Computed values

* Zr3TeSe5 (P31m): rVV10 elastic constant C44 11.01 GPa, Poisson's ratio (Hill average) 0.235